Calculated properties

Formula  Symmetry  Case  Theory  Remark  Result  experiment
(10-10)-oriented zirconium boride surface  P6/mmm  isostructural with AlB2, relaxed (1×1) slab 16.5 Å thick, cleaved at a 0.91 Å layer spacing, the two surfaces terminated by B and Zr respectively  r²SCAN  r2SCAN probably overstates the clean faces' magnetism  vacuum work function (on the side cut with B outermost) 4.84 eV; vacuum work function (on the side cut with Zr outermost) 3.88 eV  -
(0 1 0)-oriented molybdenum hemicarbide surface  Pbcn  ζ-Fe2N-type structure, axes a < c < b, 18.2 Å slab, relaxed in the 1×1 cell, cut between atomic planes 1.54 Å apart, with Mo and C outermost on both sides  r²SCAN  r2SCAN probably overstates the clean faces' magnetism  vacuum work function 4.12 eV  Mo2C (phase not stated): work function 4.74 eV
(6-1-50)-oriented cobalt metal surface  P63/mmc  miscut from (10-10), no reconstruction, short first interlayer spacing on the terrace, lowest-energy step-edge termination (PBEsol), minimum coordination number 7 at Co  LDA on rescaled PBEsol geometries  not checked against measurements  vacuum work function 5.00 eV  Co (phase not stated): work function 5 eV (clean surface in vacuum)
CuAl2  I4/mcm  (110) surface, C16 structure, 16.9 Å slab, relaxed in the 1×1 cell, cut between atomic planes 1.35 Å apart, with 1 Al per cell outermost on one side and 2 Al per cell on the other  r²SCAN  -  vacuum work function (on the side cut with 1 Al per cell outermost) 4.44 eV; vacuum work function (on the side cut with 2 Al per cell outermost) 4.52 eV  -